First-principles data

Ir2Si (iridium silicide) [P-62m, hexagonal]
functional: LDA
DOS within ~0.2 eV of EF: 0.868 states/eV per atom

LaY2Si6 [R-3m]
functional: PBEsol+SOC
DOS within ~0.2 eV of EF: 0.627 states/eV per atom

CGe [I2_12_12_1, orthorhombic]
functional: PBEsol
DOS within ~0.2 eV of EF: 0.050 states/eV per atom

Mg2CoSn [P63/mmc]
functional: v2-sregTM
DOS within ~0.2 eV of EF: 0.570 states/eV per atom

AgAuO2 (silver gold oxide) [Pmmm, orthorhombic], same cell size and shape as AgCuO2
functional: WC
DOS within ~0.2 eV of EF: 0.359 states/eV per atom
avg. Fermi velocity vF: 3.694 10⁵ m/s

Ba-Pt-Pb compound BaPtPb3 [I4mm, tetragonal]
functional: WC
remark: doubtful
DOS within ~0.2 eV of EF: 0.382 states/eV per atom

Ta-Nb-Cr-Mo compound TaNb2Cr2Mo [Cmmm, orthorhombic]
functional: HSE12
DOS within ~0.2 eV of EF: 0.541 states/eV per atom

Hf-Fe compound HfFe5 [F-43m, cubic], uniaxial strain ε = +2.4% along [110]
functional: LDA
DOS within ~0.2 eV of EF: 0.974 states/eV per atom
spin polarization near the Fermi level: -23.83 %
maximum local spin moment: 2.769 μ_B